AlTiN2 (aluminum titanium nitride) (R-3m)
functional: DFT-LDA
calculated bandgap: 0.00 eV

Ra2Ti3Ta4O18 (radium titanium tantalum oxide) (P21/c), start: r²SCAN
functional: GW (G₀W₀@r²SCAN)
calculated bandgap: 4.90 eV

Y3Si6N11 (P4bm), interstitial S
functional: the study of a defect (r²SCAN, against HSE06's band edges)
defect formation energy for a midgap Fermi level, minimized over the allowed atomic chemical potentials: 4.11 eV
formation energy of the interstitial with the Fermi level at midgap, referenced to the pure element: 2.24 eV

La24Ti7SbO48 (Cm)
functional: HSE06 hybrid DFT
average volume per atom: 16.2 Å³ per atom